Simulation summary

At the r2SCAN+SOC level, the (110) surface of RhCu4Zn5 (P4/mmm) (4.2 Å film) (remark: doubtful: it includes the strain energy of another functional's geometry) shows a surface energy of 1.37 J/m².
According to PBEsol, the (110) facet of orthorhombic AlGa2N3 (C222_1, No. 20) (film thickness 4.2 Å) has a surface energy of 3.46 J/m².
According to LDA, the (100) surface of SnGe7C2 (I-4m2) (7.4 Å film) (remark: doubtful: it includes the strain energy of another functional's geometry) has a surface energy of 0.93 J/m².
According to HSE06, the (001) facet of monoclinic Sn2PdLa8 (C2/m, No. 12) (film thickness 12.9 Å) (remark: doubtful: it includes the strain energy of another functional's geometry) has a surface energy of 0.84 J/m².
According to HSE06, the (110) facet of monoclinic Ga2La3Ge4 (C2/m, No. 12) (film thickness 12.0 Å) (remark: doubtful: it includes the strain energy of another functional's geometry) has a surface energy of 0.73 J/m².
According to vdW-DF-cx, the (100) facet of tetragonal FeCaPN (P4/nmm, No. 129) (film thickness 5.4 Å) (remark: doubtful: it includes the strain energy of another functional's geometry) has a surface energy of 2.17 J/m².
At the LDA level, the (10-10) surface of Ca3PtAl3Sn2 (P-62m) (12.5 Å film) (remark: doubtful: it includes the strain energy of another functional's geometry) shows a surface energy of 1.03 J/m².
At the HSE06 level, the (10-11) facet of trigonal Cd2EuSb2 (P-3m1, No. 164) (film thickness 10.7 Å) (remark: doubtful: it includes the strain energy of another functional's geometry) shows a surface energy of 0.34 J/m².
At the PBEsol level, the (010) facet of orthorhombic SnAg2RaS4 (I222, No. 23) (film thickness 7.2 Å) shows a surface energy of 0.27 J/m².
According to r²SCAN, the (010) facet of orthorhombic GaInP2 (Pmc2_1, No. 26) (film thickness 13.9 Å) has a surface energy of 0.72 J/m².
At the PBEsol level, the (001) facet of tetragonal CuAu2 (I4/mmm, No. 139) (film thickness 11.4 Å) shows a surface energy of 0.99 J/m².
At the PET-OMat-S (machine-learned potential) level, the (001) facet of orthorhombic Ni3V2 (Cmcm, No. 63) (film thickness 6.1 Å) shows a surface energy of 2.36 J/m².
At the HSEsol level, the (110) facet of tetragonal AlGa4Co5 (P4/mmm, No. 123) (film thickness 6.0 Å) (remark: doubtful: it includes the strain energy of another functional's geometry) shows a surface energy of 2.20 J/m².
According to r²SCAN, the (010) facet of orthorhombic Al5Co6Ge (Cmmm, No. 65) (film thickness 18.0 Å) (remark: doubtful) has a surface energy of 2.17 J/m².
According to PBEsol, the (100) surface of ErPdAsP (P4/nmm) (3.9 Å film) has a surface energy of 1.02 J/m².
At the PBEsol level, the (100) surface of Mg3SSe2 (Immm) (3.8 Å film) shows a surface energy of 0.63 J/m².